First-principles data

Task: estimate the r²SCAN result for LiCuInAlTeS3 (P1, triclinic).
Answer: electron effective mass m* 0.27 m₀

Task: estimate the PET-OMat-S (machine-learned potential) result for zinc-blende AlSb ((110) biaxial strain, ε_∥ = +2.4%, ε_⊥ = 0).
Answer: strain energy 12.36 meV atom⁻¹ and average of the two in-plane principal stresses (tension taken as positive) 2.572 GPa

Q: What does GGA-PBEsol give for InTeS (Cmcm, orthorhombic) (at 1.5 GPa)?
A: The a-axis lattice constant is 3.893 Å, the unit cell dimension b is 13.60 Å, the unit-cell edge length c is 5.633 Å, the density is 6.113 g/cm3, the mean nearest-neighbour distance is 2.670 Å and the shortest Te nearest-neighbour distance is 2.854 Å.

Q: What does HSE12s+SOC give for Li5BiF8 (C2/m)?
A: The calculated band gap is 5.5 eV.

Q: What does HSEsol+SOC give for Ti3W (Immm, orthorhombic)?
A: The volume per atom is 16 Å3/atom.

Q: What does LDA give for LiFeCl4 (Cmmm, orthorhombic)?
A: The magnetic moment is 0.0 Bohr magnetons per atom.

Q: What does GGA-PBEsol give for Ta2Ti2Ru (I4/mmm)?
A: The elastic modulus C33 is 224.3 GPa, the elastic modulus C44 is 99.62 GPa, the Drude ħω_p (rms average over x, y and z) is 5.106 eV, the basal-plane Drude plasma energy ħω_p is 5.914 eV, the c-axis Drude plasma frequency is 2.872 eV and the product of resistivity and electron mean free path, averaged over directions is 7.255 10⁻¹⁶ Ω m².

Q: What does HSE give for Nb3Au (Cmmm, orthorhombic) (remark: doubtful: it includes the strain energy of another functional's geometry)?
A: The formation energy is -0.1 eV atom⁻¹.